We ran r²SCAN+rVV10 on the etch step (*Ge)(*Si)(*SiCl)GeCl + Cl2(g) → (*Si)(*SiCl)GeCl2 + *GeCl (Cl2 breaking the Ge-Ge back bond) on Si0.5Ge0.5(100)-(2×1), with one Cl on each dimer atom (at the Ge that starts bonded to Cl at 2.16, Si at 2.40, Si at 2.47 and Ge at 2.44 Å, whose 2.44 Å bond breaks, 1.22 nm² cell) (remark: one random arrangement of the alloy) and found that its Ge-Cl distance at the transition state (a bond that the reaction forms, shorter of two) is 2.76 Å, its Ge-Cl distance at the transition state (a bond that the reaction forms, longer of two) is 2.91 Å, its TS bond distance of the Cl–Cl bond cleaved in the reaction is 2.38 Å and its TS bond distance of the Ge–Ge bond cleaved in the reaction is 2.54 Å.
We ran transition-state theory on RPBE//r²SCAN+rVV10 on the reaction H(g) + CH3* → CH2* + H2(g) (abstraction by a radical) at a surface C atom at a step's edge on H-precovered 4H-SiC(0001) surface with bilayer steps, bare only where the reaction needs open sites (a neighbouring C bears H, 2.62 nm² cell) (remark: r2SCAN+rVV10 missed its lab check on barriers) and found that its log10 of the gas-surface reaction rate in s⁻¹ per free site at a reactant gas pressure of 1 Torr and 1100 °C is 4.6, its log10 of the gas-surface reaction rate in s⁻¹ per free site at a reactant gas pressure of 1 Torr and 1350 °C is 4.8 and its log10 of the gas-surface reaction rate in s⁻¹ per free site at a reactant gas pressure of 1 Torr and 1600 °C is 4.9.